Computed values

Q: What does DFT (r2SCAN) give for a neutral Sn vacancy in Cd2SnO4 [Pbam] (28-atom cell)?
A: The mean outward displacement of first-shell atoms from the defect site is 0.226 Å and the max. displacement of host atoms is 0.245 Å.

Task: estimate the hybrid DFT (HSE06) result for a tantalum substitutional on ruthenium in rhombohedral Sr<sub>3</sub>CoRuO<sub>6</sub> [R-3c, rhombohedral] (site fraction 1/4).
Answer: net spin magnetic moment per cell 17 μ_B and highest spin moment of any atom 2.707 μ_B